DFT results

Crystal	Symmetry	Functional	Hole conductivity effective mass (directional harmonic mean) [mₑ]
2H-SnS2	P-3m1	DFT-LDA	0.627